Calculated properties

When Hf2NbCN2 in Pmm2 is calculated with revPBE, the density of states within about 0.4 eV of the Fermi level is 0.291 states/eV per atom. When a neutral Nb-on-Al antisite (site 5 of 6) in TiTa2NbAl12 in Pmmm (32-atom cell) is calculated with AM05, the density of states within about 0.4 eV of the Fermi level is 0.314 states/eV per atom. When Sc replacing Nb in Nb1 Te4 W1 in P-6m2 (1 in 4) is calculated with rev-vdW-DF2, the density of states within about 0.4 eV of the Fermi level is 0.487 states/eV per atom. When beta-tin silicon is calculated with revTPSS, the density of states within about 0.4 eV of the Fermi level is 0.388 states/eV per atom. When Al6 Lu1 Th1 in P-6m2 is calculated with r²SCAN, the density of states within about 0.4 eV of the Fermi level is 0.286 states/eV per atom. We ran DFT-LDA on Ge replacing Sc in Li5 N2 Sc1 Te1 in P4/mmm (1 in 4) (remark: doubtful) and found that its density of states within about 0.4 eV of the Fermi level is 0.106 states/eV per atom. We ran GGA-PBEsol on a neutral vacant Hf site (next to 2 C and 4 N) in C1 Hf2 N3 Zr2 in Imm2 (32-atom cell) and found that its density of states within about 0.4 eV of the Fermi level is 0.226 states/eV per atom. We ran r²SCAN+SOC on In substituting for Sn (site 1 of 2) in Sn2Si3C2Ge3 in P1 (1 in 6) and found that its density of states within about 0.4 eV of the Fermi level is 0.088 states/eV per atom. When a neutral vacant C site in C1 Ge1 Si2 in R3m (28-atom cell) is calculated with DFT-LDA, the density of states within about 0.4 eV of the Fermi level is 0.178 states/eV per atom. When a neutral vacant Al site in Al1 Cu3 in Pmmm (32-atom cell) is calculated with AM05, the density of states within about 0.4 eV of the Fermi level is 0.295 states/eV per atom. When Zn substituting for In in InAl2N2As in I-4m2 (1 in 5) is calculated with DFT-LDA, the density of states within about 0.4 eV of the Fermi level is 0.178 states/eV per atom. When Ga replacing Al (site 1 of 3) in hafnium trialuminide (HfAl3) in C2/m (1 in 24) is calculated with r²SCAN, the density of states within about 0.4 eV of the Fermi level is 0.247 states/eV per atom.